First-principles data

BEEF-vdW predicts that Ba2Pt3Ga (No. 25) has a density of states within about 0.2 eV of the Fermi energy of 0.454 states/eV per atom.

BEEF-vdW gives AgAuSn8 (No. 21) (biaxially strained by +2% in the (100) plane) (remark: doubtful: it relaxed to a cell whose proportions differ from the given one's by over 8%) a density of states within about 0.2 eV of the Fermi energy of 0.483 states/eV per atom, an energy relative to the unstrained structure of 4.243 meV/atom and a mean in-plane stress (negative in compression) of 1.236 GPa.